{"compound": "maricite-type sodium manganese orthophosphate", "system": "element: Na", "method": "r2SCAN meta-GGA", "computed band gap with all the Na removed [eV]": 1.25}
{"compound": "Na2SrCo(PO4)2", "space_group": "#14", "system": "element: Na", "method": "r²SCAN+U", "computed band gap with all the Na removed [eV]": 0.19}
{"compound": "NaCo2O4", "space_group": "#11", "system": "element: Na", "method": "r²SCAN+U", "computed band gap with all the Na removed [eV]": 1.37}
{"compound": "NaMnSi2O6", "space_group": "#15", "system": "element: Na", "method": "r²SCAN+U", "computed band gap with all the Na removed [eV]": 2.15}